Simulation summary

When a Zn atom (neighbours O at 1.82, 1.88 and 1.91 Å; nearest metal Zn at 3.08 Å; 2.15 Å from the defect) at an O vacancy (charge +1; the missing O was bonded to 1 In and 3 Zn; nearest metals In at 2.1 Å, Zn at 2.1 Å, Zn at 2.4 Å, Zn at 3.0 Å and Zn at 3.1 Å) in amorphous InGaZnO4 with a low mass density of 4.75 g cm⁻³ is calculated with LAK on r2SCAN geometries (remark: a learned potential made the glass; it may ionize in a larger cell; this form is never the stable one in HSE06), the atomic s spin population ρs in the PAW sphere is 0.000 electrons, the p-orbital spin population in the atom's PAW sphere is 0.003 electrons and the d-orbital spin population in the atom's PAW sphere is 0.010 electrons.